First-principles data

HSE06 on r2SCAN+rVV10 geometries gives a free-standing (001) film of 4 cation layers cut from non-polar orthorhombic (Pbcn) ZrO2 (indexed on a 5.0 × 5.6 × 5.2 Å cell, bare) (remark: not checked against measurements; the Pbcn crystal isn't quite a minimum; the film left that phase as it relaxed, and what it became depends on the search; the k-mesh can miss a band edge) a two-surface average ionization energy (IE) of 7.92 eV, an EA (average of both surfaces) of 2.34 eV and a theoretical Eg (counting any surface states) of 5.57 eV. r2SCAN+rVV10 predicts that a slab model of the tetragonal HfO2 (101) surface (P42/nmc, free-standing, 6 cation layers) (indexed on a 3.6 × 3.6 × 5.2 Å cell, bare, doped with 1 La for Hf and 1 F for O per 45 Å² cell, dopants in the outermost cation layer) (remark: not checked against measurements; the doped film is only metastable; the k-mesh can miss a band edge) has a vacuum level on the side nearer the dopants minus the valence band edge energy of 6.66 eV, an ionization potential on the side away from the dopants of 7.16 eV, a dopant-side electron affinity of 1.95 eV, a surface electron affinity on the side of the slab furthest from the dopant atoms of 2.45 eV and a theoretical Eg (counting any surface states) of 4.71 eV. r2SCAN+rVV10 gives an unsupported 6-cation-layer Hf0.5Zr0.5O2 (010) slab cleaved from the monoclinic P21/c phase (Hf and Zr occupying alternate planes, O adatoms in a peroxide configuration, 1 per side per 27 Å² surface cell) (remark: the same calculation in HSE06 missed its lab check; the k-mesh can miss a band edge) an ionisation energy I from bulk Ev (mean of top and bottom faces) of 8.12 eV. one-shot HSE06 on r2SCAN+rVV10 orbitals and geometries predicts that a free-standing (010)-cut slab of Pbca TiO2 (brookite) containing 5 layers of metal atoms (Miller indices referred to a 9.2 × 5.4 × 5.1 Å cell, clean surface) (remark: not checked against measurements; the k-mesh can miss a band edge) has a two-surface average ionization energy (IE) of 8.32 eV. HSE06 on r2SCAN+rVV10 geometries predicts that an isolated slab with 6 metal-atom layers built from bulk antipolar Pbca HfO2 in the (100) orientation (orientation given for a 10.0 × 5.2 × 5.0 Å bulk cell, top and bottom each with 1 × (O exchanged for 2 F) per 26 Å²) (remark: not checked against measurements; the k-mesh can miss a band edge) has a two-surface average ionization energy (IE) of 9.88 eV, an EA (average of both surfaces) of 3.89 eV and a theoretical Eg (counting any surface states) of 5.99 eV. one-shot HSE06 on r2SCAN+rVV10 orbitals and geometries predicts that a free-standing (101) film of 6 cation layers cut from tetragonal (P42/nmc) HfO2 (indexed on a 3.6 × 3.6 × 5.2 Å cell, bare, doped with 1 Y for Hf and 1 interstitial H per 45 Å² cell, dopants in the middle layers) (remark: not checked against measurements; the doped film is only metastable; the k-mesh can miss a band edge) has an ionization potential (IP) at the face with the higher vacuum level of 7.89 eV, a surface ionization potential on the side where the vacuum level lies lower of 7.73 eV, an electron affinity (E_vac − EC), higher-E_vac face of 2.08 eV, an electron affinity Eea of the termination with the lower vacuum energy of 1.92 eV and a theoretical Eg (counting any surface states) of 5.80 eV.